Crystal & Space group & Method & Result \\
\hline
AlAgCs$_{2}$Cl$_{6}$ & P-3m1 & r²SCAN+rVV10 & shortest Al–Cl distance 2.35 Å; shortest Ag–Cl distance 2.70 Å; shortest Cs–Cl distance 3.56 Å \\
La3Ir2Zn9 & Immm & r²SCAN & shortest Zn–Zn bond length 2.55 Å; shortest Ir–Zn distance 2.58 Å; shortest La–Zn distance 3.04 Å \\
Ru$_{3}$VSi$_{2}$ & P4/mmm & r²SCAN & shortest Ru–Si distance 2.49 Å; shortest V–Ru distance 2.61 Å \\
W$_{2}$H$_{3}$P$_{4}$O$_{16}$ & P1 & r²SCAN+U & shortest H–O distance 0.98 Å; shortest P–O distance 1.48 Å; shortest W–O distance 1.88 Å \\
ZrMnRb$_{2}$S$_{4}$ & Fddd & r²SCAN+rVV10 & shortest Zr–S distance 2.40 Å; shortest Mn–S distance 2.41 Å; shortest Rb–S distance 3.58 Å \\
IrSrSiO$_{6}$ & P312 & r²SCAN & shortest Si–O distance 1.79 Å; shortest Ir–O distance 1.93 Å; shortest Sr–O distance 2.51 Å \\
Nb5Ru6Sn & Immm & r²SCAN & shortest Nb–Ru distance 2.65 Å; shortest Ru–Sn distance 2.67 Å \\
In$_{5}$RuY$_{3}$ & P-62m & r²SCAN & shortest Ru–In distance 2.86 Å; shortest Y–Ru distance 2.90 Å; shortest In–In bond length 2.91 Å \\
C$_{5}$H$_{6}$N$_{4}$O$_{4}$ & P2$_{1}$/c & r²SCAN+rVV10 & shortest H–N distance 1.04 Å; shortest C–H distance 1.08 Å; shortest O–N distance 1.22 Å; shortest N–N bond length 1.37 Å \\
Ga$_{4}$Zn$_{3}$CuCa$_{2}$ & P-4m2 & r²SCAN & shortest Zn–Ga distance 2.48 Å; shortest Cu–Ga distance 2.49 Å; shortest Ca–Ga distance 3.19 Å \\
RhNi$_{14}$V & Amm2 & r²SCAN & shortest Ni–Ni bond length 2.45 Å; shortest V–Rh distance 2.48 Å \\
Ta$_{4}$SiB & P4/mcc & r²SCAN & shortest Ta–B distance 2.44 Å; shortest Si–Si bond length 2.49 Å \\